{"compound": "hafnium zirconium manganese antimonide (Hf3Zr3MnSb2)", "space_group": "P-62m, No. 189", "method": "DFT (r2SCAN)", "mean Bader charge on hafnium atoms [e]": 0.81, "mean Bader charge on zirconium atoms [e]": 1.09, "mean Bader charge on manganese atoms [e]": -2.03, "mean Bader charge on antimony atoms [e]": -1.85}